Crystal	Symmetry	System	Method	Remark	Result
Si-N bond breaking by H2O (aqueous, Si3N4 cluster model SiF3-NHSiH3)	-	neat H₂O, associative path, 4 added explicit H₂O	B3LYP-D4/C-PCM	this method missed its lab check; rough, as its top isn't a saddle; ωB97M-V's Si-N barriers are far below those from measured etch rates	Gibbs energy rise at 25 °C (between the two points that set ωB97M-V's barrier) 24.2 kJ/mol
cubic InP	F-43m	C–Cd defect pair (C(P)–Cd(In)), charge -1, spin 1/2, about C3v symmetry, nucleus: In with 4 P at 2.55 to 2.57 Å, 6.57 Å from the atom with the most spin, mean of 3 alike	PBEsol on HSE06 geometries	the isotropic part lacks core polarization	isotropic ¹¹⁵In hyperfine coupling a 7.67 MHz; axial ¹¹⁵In hyperfine coupling b (A∥ = a + 2b) 4.25 MHz
zinc blende SiGe	-	interstitial Mn (Mn(i)), an ordered alloy, charge +2, spin 5/2, about Td symmetry, nucleus: Ge with 4 Si at 2.40 to 2.47 Å and 1 Mn at 2.83 Å, 2.83 Å from the atom with the most spin, mean of 6 alike	r2SCAN on HSE06 geometries	-	net spin on the atom (in its Voronoi cell) 0.040 electrons
Nb diffusion along the Σ17 (530)[001] symmetric tilt grain boundary in bcc Mo	-	-	GGA-PBEsol	the same calculation in r2SCAN missed its lab check	migration barrier of the pair of substitutional Nb and a vacancy on Mo sites (along [001]) 2.06 eV; migration barrier of the pair of substitutional Nb and a vacancy on Mo sites (along [3-50]) 2.06 eV; migration barrier of the Nb interstitial or interstitialcy (along [001]) 1.45 eV
amorphous Al2O3 on amorphous InGaZn4O7	-	O atom (bonded to 3 Al at 1.82 to 1.96 Å; 4.5 Å from the defect's centre; 5.3 Å into the amorphous Al2O3 from the interface) at an O vacancy (charge 0; 5.1 Å into the amorphous Al2O3 from the interface) in a stack	PBEsol ΔSCF on HSE06 geometries	atoms' shifts narrowly missed their lab check; one small model of the interface	core-level O 1s binding-energy shift (relative to the mean line inside the amorphous Al2O3 without the defect) -0.02 eV; initial-state part of the O 1s shift (relative to the mean line inside the amorphous Al2O3 without the defect) 0.19 eV; final-state (screening) part of the O 1s shift (relative to the mean line inside the amorphous Al2O3 without the defect) -0.21 eV
clean α-Al2O3(0001) slab	-	surface O atom (bonded to 5 Al; 2.2 Å below the adsorbate-free surface's top heavy atom; one of 2 alike) beside reacted SF4 (split into F3S (on O) and F (on Al)), at a coverage of 0.73/nm²	PBEsol ΔSCF on r2SCAN+rVV10 geometries	its lab check passed, but had no case like this; other products may be lower	core-level O 1s binding energy (from the vacuum level of the adsorbate-free surface, calibrated to one measured line) 535.77 eV; core-level O 1s binding-energy shift (relative to the substrate's own line) 0.30 eV
Ta(NtBu)(NEt2)3 adsorbed on bare GaN(10-10)	-	coverage 0.55 per nm², intact	r2SCAN+rVV10	partly dissociated, with a bond stretched by over 18%	shortest bond from adsorbate Ta to surface N 2.16 Å; shortest bond from adsorbate N to surface Ga 1.98 Å; largest change in Ta-N bond length on adsorption 0.419 Å; largest change in C-N bond length on adsorption 0.043 Å; largest change in C-H bond length on adsorption -0.012 Å
Al	Fm-3m	randomly placed F atoms on Al sites, 2.9 per 100 lattice sites	GGA-PBEsol	many defects may have changed form on relaxing	shortest distance from F to the nearest F 2.34 Å; shortest distance from F to the nearest Al 1.83 Å; shortest distance from Al to the nearest Al 2.69 Å
gaseous Li(dmae)	-	name: (2-dimethylaminoethoxo)lithium	binary-encounter-Bethe (BEB) theory on G0W0 levels//ωB97X-D3(BJ)	not checked against measurements	total electron-impact ionization cross section at 50 eV 17.2 Å²; total electron-impact ionization cross section at 70 eV 18.2 Å²; total electron-impact ionization cross section at 100 eV 17.8 Å²; total electron-impact ionization cross section at 200 eV 14.2 Å²; total electron-impact ionization cross section at 500 eV 8.35 Å²; total electron-impact ionization cross section at 1000 eV 5.07 Å²
the reaction MoBr4* → MoBr3* + Br* on Si-terminated Mo3Si(110) precovered with 5.9 I per nm²	-	1.35 nm² cell	harmonic transition-state theory on r2SCAN+rVV10//rev-vdW-DF2	the same calculation in rev-vdW-DF2 missed its lab check on clean surfaces' barriers; an adsorbed state may be short-lived; may be too fast, as any rise to the separated fragments isn't counted	log10 of the forward rate constant in s⁻¹ (200 °C) 4.6; log10 of the forward rate constant in s⁻¹ (300 °C) 5.8; log10 of the forward rate constant in s⁻¹ (400 °C) 6.6
amorphous In-Ga-Zn-O (In:Ga:Zn = 5:1:3)	-	O atom (neighbours Zn at 1.97 Å (which has 4 O), Zn at 1.99 Å (4 O), In at 2.07 Å (5 O), In at 2.20 Å (6 O)), pristine, quenched model 6, 1 eV broadening, energies calibrated against the measured ZnO peak	LAK with a full core hole on r2SCAN geometries	not checked against measurements; a learned potential made the glass	peak cross-section of the O K-edge absorption (1st of 2 peaks) 1.10 Mb; peak cross-section of the O K-edge absorption (2nd of 2 peaks) 0.80 Mb
the aqueous cleavage of the Si-O bond of Si(CH3)3-OH (a cluster model of a low-k organosilicate) by water (helped by H3PO4)	-	3 further explicit waters, etchant at 1 mol/L, associative path	ωB97M-V/C-PCM//B3LYP-D4	this method missed its lab check; in ωB97M-V/SMD it lies below a neighboring minimum, so is no barrier from that side	Gibbs energy of the second transition state relative to the separated reactants (Si-O breaks and H transfer, 25 °C) 81.9 kJ/mol
α-cristobalite SiO2(101) at a hydroxyl coverage of 4.9 nm⁻² (one OH per silanol Si)	-	reaction In-O-H* + Ti(OMe)4 → In-O-Ti(OMe)3* + MeOH (next cycle's ligand exchange; following O-H* + InMe3 → O-InMe2* + CH4 and then O-InMe2* + H2O → O-InMe(OH)* + CH4 and then O-InMe(OH)* + H2O → O-In(OH)2* + CH4; the grafted In is bonded to one O and one OH of the surface), lateral cell size 1.63 nm²	RPBE//r2SCAN+rVV10	r2SCAN+rVV10 missed its lab check on barriers; the starting surface has a lower form	activation barrier (from the adsorbed state) 0.84 eV; transition-state energy (relative to the separated reactants) 0.48 eV; reverse barrier (from the adsorbed products) 0.45 eV; overall barrier (largest rise from any state to a later one, desorption included) 0.84 eV
monoclinic ZrO2	P21/c	O-site F (F(O)), O site with Zr coordination number 3 and average bond distance 2.09 Å, supercell moment 0 μB for charge +1, 1 μB for charge 0	HSE06 + one-dimensional multiphonon theory	from an extrapolated curve; near or past the s-wave limit, so it only shows fast capture; such values missed their lab check badly, and real capture can be far faster	direct multiphonon capture cross-section at 300 K (electron capture at charge +1) 1.5e-13 cm²; direct multiphonon capture cross-section at 150 K (electron capture at charge +1) 2e-13 cm²; direct multiphonon capture cross-section at 450 K (electron capture at charge +1) 1.4e-13 cm²; direct multiphonon capture coefficient at 300 K (electron capture at charge +1) 9.9e-07 cm³/s; activation energy of the capture cross-section near 300 K (electron capture at charge +1) 0.00 eV
Rh	Fm-3m	F randomly substituted for Rh, 12.0 defects per 100 lattice sites	GGA-PBEsol	the lattice partly rebuilt itself on relaxing	density of states at the Fermi level 1.2 states/(eV atom)
reaction Al(N(CH3)2)(acac)* → Al(acac)* + N(CH3)2* on Al/Cu-terminated η2-CuAl(001) (axes b < c < a)	-	acac: acetylacetonate	harmonic transition-state theory on rev-vdW-DF2	this method missed its lab check on barriers; the saddle has no imaginary mode on a rigid slab	log10 of the forward rate constant in s⁻¹ (200 °C) 2.1; log10 of the forward rate constant in s⁻¹ (300 °C) 4.1; log10 of the forward rate constant in s⁻¹ (400 °C) 5.5; log10 of the backward rate constant in s⁻¹ (300 °C, per site at unit coverages) 7.9
initially bare amorphous HfO2, after adsorbing 15.1 HCl per nm²	-	reaction HCl(g) → HCl(surface, split or whole), 1.20 nm² cell	rev-vdW-DF2//r2SCAN+rVV10	not checked against measurements; a rebuilt layer, which a real surface needn't reach; one patch of a glass that a learned potential made	mean reaction energy (from 10.0 per nm² up to this coverage) -0.58 eV
Si	Fd-3m	H on an interstitial site at the Shockley partial with a 90° angle between Burgers vector and dislocation line, Burgers vector 1/6⟨112⟩, line along ⟨110⟩, glide plane (111), core structure: glide set, with the single-period reconstruction, one defect per 15.4 Å of line	dielectric-dependent r2SCAN hybrid on r2SCAN geometries	the same calculation in r2SCAN missed its lab check; the clean core has a lower form, which was corrected for	binding energy to the dislocation (positive if they attract, Fermi level at mid-gap, charge 0 at the core and +1 in the bulk) 0.71 eV
rutile SnO2	P42/mnm	Sn-site Sc (Sc(Sn)), overall spin moment 1 μB when the defect charge is 0, 0 μB when it is -1	DD-r2SCAN	such barriers missed their lab check, and real ones can be far lower	classical capture barrier from the configuration-coordinate curves (electron capture at charge 0) 0.35 eV
the gas-phase dissociative electron attachment e⁻ + MgCp2 → MgCp + Cp⁻	-	-	CCSD(T)//ωB97X-D3(BJ)	not checked against measurements	thermochemical threshold energy at 0 K 1.71 eV
amorphous InZnO_x (In/Zn = 2/1)	-	Zn atom (bonded to 5 O; 3.45 Å from the defect) at interstitial H (charge -1; as a hydroxyl; nearest metals In at 2.4 Å, In at 2.5 Å, In at 2.6 Å, Zn at 2.6 Å and In at 2.9 Å)	r²SCAN	such values missed their lab check; a learned potential made the glass; the structure isn't a minimum in HSE06; it may ionize in a larger cell; metals trap two of the electrons, and in HSE06 such forms are almost never as stable as charge +1; includes a lasting rearrangement of the glass; the sign means little, as η is near 1	quadrupole coupling C_Q of ⁶⁷Zn -9.4 MHz; field-gradient asymmetry η 0.98
gaseous Mn(CO)(CNMe)	-	name: carbonyl(methyl isocyanide)manganese	ωB97M-V//ωB97X-D3(BJ)	not checked against measurements; a ground state's spin is unsure; spin-contaminated	adiabatic electron affinity 0.85 eV
porous organosilicate glass (SiCOH) with two methyl groups to three Si (modelled as Si27C18O45H54)	-	reaction Si-O + H2S → Si-SH + H-O of one molecule with one Si-O bond, at one 1.63 Å bond picked as typical, with the attacked Si bonded to 3 O and 1 C, and the leaving O to 2 Si at an angle of 143° to the bond, at the transition state	r2SCAN+rVV10	the glass is a bond-switching model	Bader charge of the attacked Si 2.99 e; Bader charge of the leaving O -1.51 e; Bader charge of the molecule's S -0.56 e; Bader charge of the transferred H 0.64 e
TiC(100)-supported In_3 cluster (bare support)	-	most stable configuration found, no reaction with the surface	r2SCAN+rVV10	this method missed its lab check	binding energy per atom against isolated adatoms (positive if bound) 0.20 eV; energy to detach one atom as an isolated adatom 0.52 eV; binding energy per atom against free atoms (positive if bound) 2.50 eV
amorphous Ga-Zn oxide (Ga:Zn = 1:5)	-	O atom (of a hydroxyl; neighbours Zn at 1.97 Å (which has 4 O), Zn at 1.98 Å (4 O), Zn at 2.46 Å (5 O); H at 0.971 Å; 0.97 Å from the defect) at interstitial H (charge +1; as a hydroxyl; nearest metals Zn at 2.3 Å, Zn at 2.3 Å, Zn at 2.5 Å, Zn at 2.6 Å and Zn at 2.6 Å), 1 eV broadening, energy scale calibrated to ZnO's measured peak	r2SCAN with a full core hole	not checked against measurements; a learned potential made the glass	peak cross-section of the O K-edge absorption (1st of 2 peaks) 1.39 Mb; peak cross-section of the O K-edge absorption (2nd of 2 peaks) 0.44 Mb
initially bare rutile TiO2(110), after replacing 5.2 O per nm² by S	-	A = 1.15 nm² per surface cell	r2SCAN+rVV10	sensitive to the slab's thickness	mean Bader charge before the modification (surface Ti bonded to 1 S of the added atoms) 2.33 e; mean Bader charge after the modification (surface Ti bonded to 1 S of the added atoms) 2.23 e; mean length of the intact back bonds to O before the modification (surface Ti bonded to 1 S of the added atoms) 1.963 Å; mean length of the intact back bonds to O after the modification (surface Ti bonded to 1 S of the added atoms) 1.927 Å
atomistic model 2 of the all-amorphous SiO2-on-InGaZnO4 stack	-	Zn atom (bonded to 4 O at 1.89 to 2.08 Å and 1 F at 2.18 Å; bonded to the added F; 6.6 Å into the amorphous InGaZnO4 from the interface) at Sn on Ga's site with added F (charge 0; 5.0 Å into the amorphous InGaZnO4 from the interface) in a stack	r2SCAN ΔSCF on HSE06 geometries	atoms' shifts narrowly missed their lab check; one small model of the interface	core-level Zn 2p binding-energy shift (relative to the same atom without the defect) -0.24 eV
amorphous In-Ga-Zn oxide (In:Ga:Zn = 2:1:3)	-	O atom (bonded to 2 In and 1 Zn; 3.45 Å from the defect) at interstitial H (charge +1; as a hydroxyl; nearest metals In at 2.6 Å, Ga at 2.6 Å, In at 2.7 Å, In at 3.1 Å and In at 3.2 Å)	LAK on r2SCAN geometries	such values missed their lab check; a learned potential made the glass; includes a lasting rearrangement of the glass	quadrupole coupling C_Q of ¹⁷O 5.22 MHz
BN	F-43m	Co on B's site, charge +1, spin 1/2, about Cs symmetry, nucleus: N with 3 B at 1.56 to 1.57 Å and 1 Co at 1.75 Å, 1.75 Å from the atom with the most spin, mean of 2 alike	HSE	-	principal ¹⁴N hyperfine value (smallest in size) -1.16 MHz; principal ¹⁴N hyperfine value (middle in size) 2.24 MHz; principal ¹⁴N hyperfine value (largest in size) -10.6 MHz; core-polarization part of the isotropic ¹⁴N hyperfine coupling 3.01 MHz
a shorted capacitor of tetragonal (P4mm) BaTiO3 (001) on SrO-ended SrRuO3(001) and under SrO-ended SrMoO3(001)	-	17 cation planes thick, ending in TiO2, cubic perovskite SrRuO3 and cubic perovskite SrMoO3 strained to fit the film, abrupt single-domain model, polarized away from the top interface, planes counted from the interface that the polarization points away from	r2SCAN+rVV10	not checked against measurements	mean cation Bader charge in cation plane 13 2.29 e; mean cation Bader charge in cation plane 14 1.56 e; mean cation Bader charge in cation plane 15 2.29 e; mean cation Bader charge in cation plane 16 1.56 e; mean cation Bader charge in cation plane 17 2.28 e
1.56 at.% V-substituted Ge (Fd-3m, impurity density 6.8×10²⁰ cm⁻³)	-	periodically doped with neutral impurities, r2SCAN cell parameters from before doping, excluding SOC, CB edge read at the L point	HSE06 on r2SCAN geometries	not checked against measurements	shift of the valence band edge on doping (aligned at the host's cores) -0.063 eV; spectral weight kept by the valence band edge 86 %; share of the valence band edge on V 7.6 %; shift of the conduction band edge on doping (aligned at the host's cores) 0.080 eV; spectral weight kept by the conduction band edge 88 %; share of the conduction band edge on V 0.4 %
Al3Os2	I4/mmm	O at a vacancy of Os near Os on Al's site, replacing one 2a Al atom	r²SCAN	it's magnetic in only some functionals	distance from the O defect atom to the nearest Os site of the perfect lattice 1.32 Å